r2SCAN predicts that P_Al at the Σ5 (210)[001] STGB of CsCl-type RuAl (replacing the least crowded aluminum atom, one solute atom for every 1.19 nm²) (remark: not checked against measurements) has an E_seg vs. substitutional solute in bulk RuAl (E_seg < 0: segregation favored) of 0.84 eV.